Calculated properties

With r2SCAN meta-GGA, we obtain for a neutral Si-on-Mn antisite in Y2MnSi2 (C2/m) (30-atom cell) a density of states within about 0.4 eV of the Fermi level of 0.442 states/eV per atom, a spin polarisation near the Fermi level of 1.17 %, a net spin moment of the cell of 4.055 μB and a largest spin moment on one atom of 3.653 μB. Calculations on In substituting for Sn (site 2 of 4) in Sn4SiGe5 (Cm) (1 in 12) with DFT (PBEsol) yield a density of states within about 0.4 eV of the Fermi level of 0.131 states/eV per atom. With HSE06 hybrid DFT, we obtain for Pd8AgGa2 (C2/m) a density of states within about 0.4 eV of the Fermi level of 0.318 states/eV per atom. With r2SCAN meta-GGA, we obtain for a neutral Y vacancy (14-fold site) in Y5AgCu2 (I4/mcm) (32-atom cell) a density of states within about 0.4 eV of the Fermi level of 1.095 states/eV per atom. Calculations on Yb₁₆AlPt₁₅Bi₁₆ (I-43m) with BEEF-vdW yield a density of states within about 0.4 eV of the Fermi level of 0.530 states/eV per atom. Calculations on substitutional Al on the Ti site in ZrTiSe₄ (P2/m) (1 in every 4 substituted) with rev-vdW-DF2 yield a density of states within about 0.4 eV of the Fermi level of 0.234 states/eV per atom. With r²SCAN+rVV10, we obtain for substitutional Cl on the Se site (site 1 of 3) in NbSn₂S₃Se₃ (P3m1) (1 in every 12 substituted) (remark: doubtful: the average over energy may be far from the value at the Fermi level itself, and can even change the other way) a density of states within about 0.4 eV of the Fermi level of 0.205 states/eV per atom. Calculations on substitutional Be on the Pd site in MoSi2-type Ti₂Pd (1 in every 9 substituted) with DFT (PBEsol) yield a density of states within about 0.4 eV of the Fermi level of 0.792 states/eV per atom. Calculations on Co5Pd4Ni (P3m1) with DFT (PBEsol) yield a density of states within about 0.4 eV of the Fermi level of 1.052 states/eV per atom, a spin polarisation near the Fermi level of -64.46 % and a largest spin moment on one atom of 1.982 μB. With DFT (PBEsol), we obtain for neutral N at an interstitial site in La₂PdAgGe₂ (P-6m2) (24-site supercell) a density of states within about 0.4 eV of the Fermi level of 0.575 states/eV per atom. Calculations on In₄Ga₂N₅As (P1) with DFT-LDA yield a density of states within about 0.4 eV of the Fermi level of 0.080 states/eV per atom. With DFT (PBEsol), we obtain for substitutional Lu on the Sr site in α-Sr₂VO₄ (I4/mmm) (1 in every 10 substituted) a density of states within about 0.4 eV of the Fermi level of 0.270 states/eV per atom, a spin polarisation near the Fermi level of 70.44 %, a net spin moment of the cell of 5.269 μB and a largest spin moment on one atom of 0.913 μB.